1. Rb2WO4 in Pnma: r2SCANh, of the electrons alone, at long wavelengths birefringence 0.019, refractive index 1.576
2. SrNd2O4 in Fd-3m: PBEsol, with the gap widened to HSE06's (remark: 4f levels left out) electronic permittivity with the gap widened to HSE06's 3.5, static permittivity with the gap widened to HSE06's 17.7
3. Mg2TeSe in P-4m2: r2SCAN+rVV10 net magnetic moment 0.00 μB/atom
4. ScCu2 in I4/mmm: isotropic Eliashberg theory in r2SCAN superconducting temperature by isotropic Eliashberg theory in r2SCAN 0.0 K
5. Zr6C5 in C2/m: r2SCAN meta-GGA volume 14.3 Å³/atom
6. Ti5Tl in Cmmm: r2SCAN meta-GGA net magnetic moment 0.00 μB/atom
7. NaNbS2 in P63/mmc: a thermal average over PBEsol's bands (fitted to HSE06's) electrons' conductivity mass on HSE06's bands 0.602 mₑ
8. Pd2Tl in Pnma: r2SCAN, at 300 K with vibrations volume at 300 K with vibrations by r2SCAN 17.64 Å³ per atom
9. Cs2PtI4 in P4/mmm: r2SCAN+rVV10 density 4.69 g/cm³, energy above competing phases 68 meV/atom, cohesive energy 2.97 eV/atom
10. BiMg2O4 in C2/m: r2SCAN meta-GGA volume 12.8 Å³/atom
11. SrCaZn in P4/nmm: r2SCAN+rVV10 bulk modulus 23 GPa
12. calcium arsenate in P21/c: r2SCAN+rVV10 formation energy -2.50 eV/atom; vs lab value: Ca3(AsO4)2 (R3c): formation enthalpy -3330.5 kJ/mol, or -2.6553 eV/atom (298 K)
13. GeAs4O12 in Pbcn: HSEsol formation energy -1.24 eV/atom
14. Sr2Co(SO3)3 in P-1: r2SCAN+U Debye mean of the sound speeds 2.75 km/s, highest sound speed in any direction 5.60 km/s, lowest sound speed in any direction 2.01 km/s, acoustic impedance of a polycrystal 17.0 MRayl, least lattice thermal conductivity at 300 K by Cahill's model 0.83 W/(m K)
15. alpha-PbO2-type SnO2 in Pbcn: r2SCAN+rVV10 lattice thermal conductivity in its best direction at 300 K by the Boltzmann equation in r2SCAN 31.80 W/(m K)
16. LaNiCuGe2 in P4/nmm: anisotropic Eliashberg theory in r2SCAN superconducting temperature by anisotropic Eliashberg theory in r2SCAN 0.0 K
17. SrSb in P-62m, temperature: 300: HSE06 hybrid DFT share of the heat-carrying phonons' scattering that is by four-phonon collisions at 300 K by the Boltzmann equation in HSE06 6.9 %, free path beyond which half of the heat is carried at 300 K by the Boltzmann equation in HSE06 28.5 nm
18. CaGa2H2 in P-3m1: rev-vdW-DF2 volume 14.2 Å³/atom
19. In2GeTe4 (101) in I-4: r2SCAN+rVV10 (remark: may be polar) surface energy 0.35 J/m2
20. Hf2Zn (103) in I4/mmm: r2SCAN meta-GGA work function 4.36 eV
21. ZnSiAsP in I212121: DD-RSH-CAM with spin-orbit coupling calculated band gap 1.79 eV
22. mercury tungstate in P2/c: r2SCAN meta-GGA lattice thermal conductivity along a at 300 K by the Boltzmann equation in r2SCAN 2.46 W/(m K), lattice thermal conductivity along b at 300 K by the Boltzmann equation in r2SCAN 1.31 W/(m K), lattice thermal conductivity along c at 300 K by the Boltzmann equation in r2SCAN 3.94 W/(m K), free path beyond which half of the heat is carried at 300 K by the Boltzmann equation in r2SCAN 4.6 nm, mean lattice thermal conductivity with one isotope of each element at 300 K by the Boltzmann equation in r2SCAN 2.58 W/(m K), share of the heat-carrying phonons' scattering that is by four-phonon collisions at 300 K by the Boltzmann equation in r2SCAN 10.8 %
23. Tc2MnSi in Fm-3m: r2SCAN meta-GGA shear modulus 131 GPa, Young's modulus 337 GPa
24. Sr2ZnSbP in Cmc21: an independent-particle absorption spectrum (r2SCAN+rVV10, shifted to G0W0's gap) long-wave birefringence by independent particles 0.223, spread of the onset of absorption between polarisations 0.32 eV, long-wave refractive index by independent particles 2.84, electronic permittivity by independent particles 8.06, calculated height of the onset of absorption above the band gap 1.29 eV
25. calcium chromite in Pnma: r2SCAN with the gap of HSE06, with independent particles film's extinction coefficient k at 248 nm 0.19, film's refractive index n at 248 nm 2.64
26. Sc3Se2S2 in C2/m: r2SCAN+rVV10 bulk modulus 65 GPa
27. RbZn4P3 in P4/mmm: r2SCAN+rVV10 net magnetic moment 0.00 μB/atom
28. Cu2ZnSiTe4 in I-4, temperature: 300, mass of: Cu, mass: 107.9: Boltzmann equation in r2SCAN+rVV10, with Cu's mass set to 107.9 mean lattice thermal conductivity at 300 K by the Boltzmann equation in r2SCAN, with one element's mass changed 5.76 W/(m K), lattice thermal conductivity in its best direction at 300 K by the Boltzmann equation in r2SCAN, with one element's mass changed 5.78 W/(m K), lattice thermal conductivity in its worst direction at 300 K by the Boltzmann equation in r2SCAN, with one element's mass changed 5.74 W/(m K), ratio of the best direction's lattice thermal conductivity to the worst's at 300 K by the Boltzmann equation in r2SCAN, with one element's mass changed 1.01, mean lattice thermal conductivity with one isotope of each element at 300 K by the Boltzmann equation in r2SCAN, with one element's mass changed 5.84 W/(m K), mean width of the phonons, as a share of their frequency, at 300 K by the Boltzmann equation in r2SCAN, with one element's mass changed 1.41 %
29. SrAl(BO3)F2 in P-62c: r2SCAN meta-GGA shear modulus 44 GPa, Young's modulus 113 GPa
30. Ni2InNbO6 in R3, gap: HSE06, wavelength: 589, thickness: 500: r2SCAN+U with independent particles and HSE06's gap spread of the onset of absorption between polarisations 0.04 eV, absorption coefficient at 589 nm 0.00 per μm, limiting solar efficiency of a film 500 nm thick 0.0 %, electronic permittivity by independent particles 4.64, Abbe number 25.0
31. Mg4ZnSe5 in R3m: HSEsol net magnetic moment 0.00 μB/atom
32. ZnGaPS in R3m: HSEsol (remark: without LO-TO splitting) highest zone-center phonon frequency 386 cm-1